Crystal, Space group, Functional, Calculated band gap [eV], experiment
Zr6Ir16Si7, Fm-3m, r2SCAN, 0.00, -
Nb2MoB8, C2/m, PBE, 0.00, -
KSrMo8O12, P4/m, r2SCAN, 0.00, -
magnesium telluride, Fm-3m, HSE06, 1.07, MgTe (phase not stated): band gap 3.49 eV
Cs2NaCo(CN)6, Fm-3m, HSE06, 6.90, -
TiTa2S6, P-31m, PBE, 0.00, -
CrNbCl6, C2/m, r2SCAN+U+rVV10, 0.66, -
CaMn2Sb2, P42mc, r2SCANh, 1.05, -